Formula & Space group & Method & Result \\
\hline
orthorhombic AgAu$_5$ & Cmmm & DFT (r2SCAN) & interband ε2 (3 eV) 7.4; interband ε2 (5 eV) 4.4 \\
hexagonal Ta$_2$Zn$_3$Ge & P6$_3$/mmc & DFT (r2SCAN) & interband ε2 (0.5 eV) 35; interband ε2 (0.75 eV) 35; interband ε2 (1 eV) 38; interband ε2 (1.25 eV) 34; interband ε2 (1.5 eV) 25; interband ε2 (2 eV) 24 \\
hexagonal CaHfSe$_3$ & P6$_3$/mmc & r2SCAN+rVV10 & interband ε2 (0.5 eV) 4.5; interband ε2 (0.75 eV) 4.5; interband ε2 (1 eV) 8.5; interband ε2 (1.25 eV) 8.4; interband ε2 (1.5 eV) 3.4; interband ε2 (2 eV) 3.6 \\
tetragonal Sc$_2$PdGa$_8$ & P4/mmm & DFT (r2SCAN) & interband ε2 (3 eV) 16; interband ε2 (5 eV) 7.4 \\
tetragonal Zr$_2$Cu$_3$ & P4/nmm & DFT (r2SCAN) & interband ε2 (0.5 eV) 41; interband ε2 (0.75 eV) 28; interband ε2 (1 eV) 30; interband ε2 (1.25 eV) 28; interband ε2 (1.5 eV) 27; interband ε2 (2 eV) 24 \\
tetragonal Pt$_8$Te & I4/mmm & DFT (r2SCAN) & interband ε2 (3 eV) 14; interband ε2 (5 eV) 6.0 \\
hexagonal InTe (indium monotelluride) & P6$_3$/mmc & r2SCAN+rVV10 & interband ε2 (0.5 eV) 11; interband ε2 (0.75 eV) 12; interband ε2 (1 eV) 9.2; interband ε2 (1.25 eV) 8.2; interband ε2 (1.5 eV) 10; interband ε2 (2 eV) 8.2 \\
tetragonal BaRhCuSb$_2$ & P4/nmm & DFT (r2SCAN) & interband ε2 (0.5 eV) 62; interband ε2 (0.75 eV) 33; interband ε2 (1 eV) 24; interband ε2 (1.25 eV) 18; interband ε2 (1.5 eV) 15; interband ε2 (2 eV) 10 \\
orthorhombic Sr$_6$PtAg$_5$ & Cmmm & DFT (r2SCAN) & interband ε2 (3 eV) 6.4; interband ε2 (5 eV) 3.2 \\
Pd2Zn3In & P6/mmm & DFT (r2SCAN) & interband ε2 (3 eV) 9.7; interband ε2 (5 eV) 8.0 \\
rhombohedral Sr$_3$Pt$_7$Al$_2$ & R$\bar{3}$m & DFT (r2SCAN) & interband ε2 (3 eV) 9.0; interband ε2 (5 eV) 4.9 \\
ErNi3Al9 & R32 & DFT (r2SCAN) & interband ε2 (3 eV) 25; interband ε2 (5 eV) 8.4 \\
tetragonal Y$_2$TiPt$_9$ & P4/mmm & DFT (r2SCAN) & interband ε2 (3 eV) 23; interband ε2 (5 eV) 9.8 \\
Ca3AuZn8 & R3m & DFT (r2SCAN) & interband ε2 (3 eV) 8.3; interband ε2 (5 eV) 4.4 \\
hexagonal Y$_3$Cu$_4$Si$_2$ & P$\bar{6}$2m & DFT (r2SCAN) & interband ε2 (0.5 eV) 22; interband ε2 (0.75 eV) 16; interband ε2 (1 eV) 21; interband ε2 (1.25 eV) 17; interband ε2 (1.5 eV) 18; interband ε2 (2 eV) 14 \\
rhombohedral FeIr$_2$Al$_4$ & R$\bar{3}$m & DFT (r2SCAN) & interband ε2 (3 eV) 9.6; interband ε2 (5 eV) 7.6 \\
rhombohedral Au$_2$SbTe & R3m & DFT (r2SCAN) & interband ε2 (0.5 eV) 89; interband ε2 (0.75 eV) 83; interband ε2 (1 eV) 54; interband ε2 (1.25 eV) 52; interband ε2 (1.5 eV) 48; interband ε2 (2 eV) 27 \\
Ca2Pd5P2 & P4/mmm & DFT (r2SCAN) & interband ε2 (3 eV) 8.4; interband ε2 (5 eV) 4.7 \\
cubic ZrCoZnIn & F$\bar{4}$3m & DFT (r2SCAN) & interband ε2 (0.5 eV) 42; interband ε2 (0.75 eV) 23; interband ε2 (1 eV) 40; interband ε2 (1.25 eV) 38; interband ε2 (1.5 eV) 33; interband ε2 (2 eV) 19 \\
monoclinic BaPdScSe$_3$ & P2$_1$/m & r2SCAN+rVV10 & interband ε2 (3 eV) 6.9; interband ε2 (5 eV) 6.3 \\
orthorhombic La$_2$AuSn$_3$ & Fmmm & DFT (r2SCAN) & interband ε2 (3 eV) 15; interband ε2 (5 eV) 7.6 \\
trigonal TiTa$_3$C$_2$As$_2$ & P3m1 & DFT (r2SCAN) & interband ε2 (0.5 eV) 31; interband ε2 (0.75 eV) 24; interband ε2 (1 eV) 30; interband ε2 (1.25 eV) 31; interband ε2 (1.5 eV) 27; interband ε2 (2 eV) 22 \\
tetragonal Mg$_2$AgGa & P4/mmm & DFT (r2SCAN) & interband ε2 (3 eV) 11; interband ε2 (5 eV) 2.1 \\
orthorhombic Ti$_2$TaMo & Immm & DFT (r2SCAN) & interband ε2 (3 eV) 17; interband ε2 (5 eV) 13 \\
NaEuPt2P2 & P63/mmc & DFT (r2SCAN) & interband ε2 (0.5 eV) 41; interband ε2 (0.75 eV) 38; interband ε2 (1 eV) 18; interband ε2 (1.25 eV) 12; interband ε2 (1.5 eV) 13; interband ε2 (2 eV) 11 \\
Y4RuPt3 & P4/mmm & DFT (r2SCAN) & interband ε2 (0.5 eV) 46; interband ε2 (0.75 eV) 37; interband ε2 (1 eV) 29; interband ε2 (1.25 eV) 23; interband ε2 (1.5 eV) 19; interband ε2 (2 eV) 12 \\
tetragonal CaNbGe & P4/nmm & DFT (r2SCAN) & interband ε2 (3 eV) 19; interband ε2 (5 eV) 6.1 \\
Sr2Ag3Ga & Fmmm & DFT (r2SCAN) & interband ε2 (0.5 eV) 65; interband ε2 (0.75 eV) 31; interband ε2 (1 eV) 25; interband ε2 (1.25 eV) 21; interband ε2 (1.5 eV) 21; interband ε2 (2 eV) 8.4 \\
tetragonal V$_5$Cr$_4$Co & P4/mmm & DFT (r2SCAN) & interband ε2 (3 eV) 32; interband ε2 (5 eV) 9.1 \\
MoMnB2 & Amm2 & DFT (r2SCAN) & interband ε2 (3 eV) 14; interband ε2 (5 eV) 12 \\
cubic LuNi$_4$Sn & F$\bar{4}$3m & DFT (r2SCAN) & interband ε2 (0.5 eV) 77; interband ε2 (0.75 eV) 52; interband ε2 (1 eV) 35; interband ε2 (1.25 eV) 35; interband ε2 (1.5 eV) 15; interband ε2 (2 eV) 19 \\
orthorhombic Ba$_3$Au$_2$Ga$_2$ & Immm & DFT (r2SCAN) & interband ε2 (0.5 eV) 51; interband ε2 (0.75 eV) 34; interband ε2 (1 eV) 28; interband ε2 (1.25 eV) 26; interband ε2 (1.5 eV) 21; interband ε2 (2 eV) 11 \\